Computed values

HSE06 on r2SCAN+rVV10 geometries run on non-polar orthorhombic (Pbcn) Hf0.75Zr0.25O2 with Ti on 3.12% of the cation sites, stress-free, one quasi-random Hf23Zr8TiO64 cell (remark: not checked against measurements) finished: calculated Eg (counting any defect levels) = 5.30 eV
r2SCAN+rVV10 run on H-covered diamond(001)-2×1, reaction Cl(g) + H* → HCl(g) (abstraction by a radical) at a surface C atom, surface supercell of 1.01 nm² finished: zero-point correction to E_ads before reaction = -0.01 eV, zero-point vibrational energy (ZPVE) correction to the reaction energy between separated reactants and separated products = -0.16 eV
RPBE//rev-vdW-DF2 run on atomic I adsorbate/CoSi2(110) (mixed Co/Si termination) (remark: the same calculation in rev-vdW-DF2 missed its lab check on binding energies) finished: ΔG_ads (harmonic approximation, 200 °C, 10 Pa) = -1.06 eV, ΔG_ads (harmonic approximation, 300 °C, 10 Pa) = -0.86 eV, ΔG_ads (harmonic approximation, 400 °C, 10 Pa) = -0.66 eV
r2SCAN+rVV10 run on antipolar o-phase of ZrO2 with space group P 2_1/b 2_1/c 2_1/a (Pbca), polar-phase (101) in-plane lattice, ε∥ = -1%, this phase in its lowest-energy epitaxial orientation finished: volume/cation = 33.39 Å^3, mean in-plane stress (tensile positive) = -2.7 GPa
HSE06 on r2SCAN geometries run on Si in Fd-3m, No. 227, Be interstitial at the 90° Shockley partial dislocation, Burgers vector 1/6⟨112⟩, line along ⟨110⟩, glide plane (111), core structure: glide set, with the double-period reconstruction, one defect per 15.4 Å of line (remark: the same calculation in r2SCAN missed its lab check) finished: defect–dislocation binding energy at midgap EF, q = 0 at the core and q = +1 in the bulk, positive for attraction = 0.67 eV, segregation energy to the dislocation for charge state +2, sign chosen so that positive means attraction = 0.56 eV, segregation energy to the dislocation for charge state +1, sign chosen so that positive means attraction = 0.49 eV, segregation energy to the dislocation for charge state 0, sign chosen so that positive means attraction = 0.98 eV
HSE06 on r2SCAN geometries run on reduced-density amorphous InGaZnO4 (ρ = 5.53 g cm⁻³), In atom (bonded to 6 O; 3.60 Å from the defect) at an O vacancy holding two H (charge 0; as two H on metals; the missing O was bonded to 3 In and 1 Ga; nearest metals Ga at 1.9 Å, In at 2.3 Å, In at 2.4 Å, In at 2.8 Å and Zn at 3.3 Å) (remark: such values missed their lab check, which had only other elements; a learned potential made the glass; includes a lasting rearrangement of the glass; the sign means little, as η is near 1) finished: QCC C_Q for In-115 = 228 MHz
DFT (r2SCAN) run on Ag substituting for Al at the Σ3 (111)[1-10] symmetric tilt grain boundary in CsCl-type RhAl, substituting on the most compressed Al site, one solute atom per 0.61 nm² (remark: not checked against measurements) finished: solute segregation energy, referenced to a substitutional site in bulk RhAl (negative values favour segregation) = 0.02 eV
hybrid DFT (HSE06) run on rhombohedral perovskite LaAlO3, hydrogen interstitial defect neighboring a magnesium-for-aluminum substitution, lowest-energy configuration for each charge state (remark: rough, as the host's stress is far from linear; it may have changed its form; not checked against measurements) finished: CTL (0/-2) from the valence band edge at +1% strain, [100] uniaxial loading, most favourable orientation = 4.371 eV
rev-vdW-DF2 run on pristine (110) surface of rutile GeO2, ordered monolayer of the phosphonic acid C10H6F17O3P (R-PO(OH)2 → RPO3H* + H*, R = 1H,1H,2H,2H-perfluorodecyl, H* on a surface anion), 2-molecule cell, 2.24 molecules/nm² (remark: sensitive to the slab's thickness; protons moved, so the layer isn't quite the equation's product) finished: tail gauche bond count = 0 per cell, ⟨N_bonds⟩ (molecule–surface) = 2 per molecule, bond length ⟨r(O_mol–Ge_surf)⟩ = 1.93 angstrom
HSE06 on r2SCAN geometries run on amorphous mixed oxide of indium, gallium and zinc in the atomic proportions 2:1:3, O atom (bonded to 1 In, 1 Ga and 1 Zn; 3.02 Å from the defect) at interstitial H (charge +1; as a hydroxyl; nearest metals Zn at 2.4 Å, In at 2.5 Å, Zn at 2.7 Å, In at 2.7 Å and Ga at 3.0 Å) (remark: such values missed their lab check; a learned potential made the glass; includes a lasting rearrangement of the glass) finished: ¹⁷O QCC (C_Q) = 5.22 MHz
ωB97M-V//r2SCAN+rVV10 run on α-cristobalite SiO2(101) with 4.9 single silanols per nm², etch step (*O)3Si(OH) + HF(g) + NH3(g) → (*O)3SiF + H2O(g) + NH3(g) (HF replacing OH, with NH3 as the proton's relay), 1.63 nm² cell (remark: r2SCAN+rVV10 missed its lab check on barriers; a higher saddle may lie on the way; the saddle covers only a later part of the step; the saddle covers only part of the step) finished: activation energy of the reverse reaction, measured from the adsorbed products = 0.68 eV
r2SCAN+rVV10 run on Y,Nb-codoped polar orthorhombic ZrO2 (Pca2₁) with 6.25% Y and 6.25% Nb on the cation sites, (001) film, +2% biaxial strain, Zr28Y2Nb2O64 SQS cell, homogeneous polarization switching via Pbcm with O crossing the cation planes (remark: this method missed its lab check; real films switch at far lower fields) finished: Ec (intrinsic, max. path slope, forward) = 13.4 MV/cm, ideal coercive field from the steepest point of the switching energy profile, backward = 13.3 MV/cm
all-electron r2SCAN ΔSCF on r2SCAN+rVV10 geometries run on gaseous nitric acid (HNO3), O atom (bonded to H and N), free gas-phase molecule finished: O 1s binding energy shift relative to O bonded to 2 H in gas-phase H2O = 1.28 eV
DFT-PBEsol run on N at the [001] Σ13 (510) symmetric tilt grain boundary in bcc W, 0.77 nm² per solute atom (remark: the same calculation in r2SCAN missed its lab check) finished: solute trapping energy at the most stable trap site relative to an interstitial site in bulk W, negative if trapped = -2.56 eV
r2SCAN with a full core hole run on amorphous mixed oxide of indium, gallium and zinc in the atomic proportions 3:1:2, O atom (neighbours Zn at 1.95 Å (which has 4 O), Zn at 2.14 Å (4 O), In at 2.16 Å (5 O), In at 2.25 Å (5 O); 2.63 Å from the defect) at an O vacancy (charge 0; the missing O was bonded to 1 In and 3 Zn; nearest metals In at 1.7 Å, Zn at 2.0 Å, Zn at 2.3 Å, Zn at 2.5 Å and Zn at 3.4 Å), broadened by 1 eV, energy scale aligned to the experimental peak of ZnO (remark: such values missed their lab check; a learned potential made the glass; it may ionize in a larger cell) finished: oxygen K-edge XAS onset (0.25 Mb cross-section threshold) = 531.03 eV, absorption-weighted mean photon energy ⟨E⟩ at the O K edge from 528 to 548 eV = 538.37 eV, O K-edge XAS peak position (1st of 3 peaks) = 533.5 eV, energy of the 2nd of 3 maxima in the oxygen K-edge X-ray absorption spectrum = 535.7 eV, O K-edge XAS peak energy E_peak (3rd of 3) = 538.8 eV
DFT (r2SCAN) run on NbSi2 in P6222, No. 180, C40-type, sheared along [-12-10] on the (0001) plane, remaining stresses relaxed to zero finished: strain energy at 21% shear strain = 259.2 meV/atom, strain energy at 21.4% shear strain = 268.4 meV/atom, strain energy at 21.9% shear strain = 277.4 meV/atom, strain energy at 22.3% shear strain = 286.4 meV/atom, strain energy at 22.8% shear strain = 294.3 meV/atom, strain energy at 24.5% shear strain = 300.0 meV/atom
PBEsol ΔSCF on r2SCAN+rVV10 geometries run on AlN(0001) with 0.75 F per top-layer Al atom, surface Al atom (bonded to 3 N, and to C of the adsorbate; 1.8 Å below the adsorbate-free surface's top heavy atom) beside reacted InMe3 (split into C2H6In (on Al and F) and CH3 (on Al)), surface concentration Γ = 1.00 nm⁻² (remark: its lab check passed, but had no case like this; the slab has an unscreened polarization field; the slab's own field lowers the top's lines by roughly 0.55 eV against the substrate's; other products may be lower) finished: Al 2p3/2 BE shift from the substrate signal = 0.34 eV
DD-r2SCAN run on beta-Ga2O3, phosphorus-for-oxygen substitution, O site type: 3 × Ga at mean 1.91 Å, spin polarization 1 μB at q = 0 and 0 μB at q = -1 (remark: one charge is never the lowest (negative U); such values missed their lab check) finished: reorganisation energy λ for q = 0, starting at the q = -1 equilibrium geometry = 1.18 eV, electron–phonon coupling strength (Huang–Rhys factor) in charge state 0, from the geometry of charge state -1 = 37, energy of the effective phonon mode at charge 0, 1D configuration coordinate for the 0/-1 transition = 26 meV, reorganisation energy λ for q = -1, starting at the q = 0 equilibrium geometry = 1.20 eV, electron–phonon coupling strength (Huang–Rhys factor) in charge state -1, from the geometry of charge state 0 = 36, energy of the effective phonon mode at charge -1, 1D configuration coordinate for the 0/-1 transition = 28 meV
DFT (r2SCAN) run on amorphous mixed oxide of indium, gallium and zinc in the atomic proportions 2:3:1, Ga atom (bonded to 4 O; 3.40 Å from the defect) at an O vacancy (charge +2; the missing O was bonded to 2 In and 1 Ga; nearest metals In at 2.1 Å, In at 2.4 Å, Ga at 2.8 Å, Ga at 3.1 Å and Zn at 3.3 Å) (remark: such values missed their lab check; a learned potential made the glass; includes a lasting rearrangement of the glass) finished: ⁷¹Ga quadrupole coupling constant (C_Q) = 16.0 MHz, quadrupole asymmetry parameter η = 0.77
DD-RSH-CAM run on ordered Ga0.125Al0.875N in Cm, No. 8, tantalum interstitial defect, ordered alloy (remark: a lower state may be missing; spin-orbit coupling matters here, and is left out; less sure for a partly filled d or f shell; an unsure finite-size correction; this method missed its lab check) finished: (+5/+3) CTL above the VBM = 1.92 eV
r2SCAN molecular dynamics run on initially clean TiN(100) with 11.2 Cl atoms added per nm², recoil ejection of TiCl from the surface, TiCl kicked collectively along the outward normal, 1 Ti–N + 4 Ti–Cl bonds to the surface, Ti depth 2.28 Å below the top atom, cell area 0.71 nm², 0 K (remark: not checked against measurements; the threshold for a recoil of one of its atoms alone could be quite different) finished: recoil energy threshold = 8.90 eV, threshold recoil energy normalized to the frozen-atom removal energy = 1.07
LAK on r2SCAN geometries run on amorphous In-Ga oxide (In:Ga = 1:2), O atom (bonded to 2 In and 1 Ga; 3.97 Å from the defect) at interstitial H (charge +1; as a hydroxyl; nearest metals Ga at 2.5 Å, In at 2.6 Å, Ga at 2.6 Å, In at 2.7 Å and In at 2.9 Å) (remark: such values missed their lab check; a learned potential made the glass) finished: ¹⁷O QCC (C_Q) = 3.26 MHz
hybrid DFT (HSE06) run on copper on the indium site near the interface of a-HfO2 on a-In2O3, at a depth of 3.2 Å in amorphous In2O3 from interface 1 (remark: one site in one model; a metastable level; the glass itself may hold the carrier; includes a wider rearrangement of the stack; involves a charge at which the stack's own anions bond to each other) finished: trap energy ET − EV for the +1/0 transition, with respect to the a-In2O3 valence band = 1.51 eV
rev-vdW-DF2 run on bare wurtzite ZnO(10-10), ordered monolayer of the amine C6H7N (R-NH2 → RNH2*, R = phenyl), 2.98 molecules per nm², 1 per cell (remark: this kind of calculation missed its lab check) finished: coating thickness t (highest atom of the surface before coating to highest atom of the monolayer, H ignored) = 4.3 angstrom